DFT results

## RhAsS in Pca2$_1$, (010) facet, 11.5-Å-thick slab
HSE results
average distance from each atom to its closest neighbor: 2.286 Å
film thickness measured between the outermost atomic centers: 9.864 Å
separation of the closest pair of atoms: 2.230 Å

## Li$_2$VGeO$_5$ in P4/nmm, tin replacing germanium, substituted fraction x = 1/4
r²SCAN results
lattice parameter along the a axis: 6.571 Å
length of lattice vector c: 4.548 Å
avg. dopant–NN distance (4 neighbors): 1.938 Å
atomic volume change ΔΩ/Ω$_0$: 2.909 %